Calculated properties

* tetragonal Cu₂Ir (I4/mmm): PBEsol bulk modulus 223 GPa
* tetragonal CuNi₂ (I4/mmm): TPSS net moment 0.3 μB per atom
* NaSrP (P-62m), -0.5% biaxial strain in the (0001) plane: PBE (remark: without LO-TO splitting) top optical phonon 238 cm⁻¹
* CdZn5S4Se2 (P3m1), +0.8% uniaxial strain along [1-100]: MACE-MPA-0+D3(BJ) (machine-learned potential) volume 22 Å³ per atom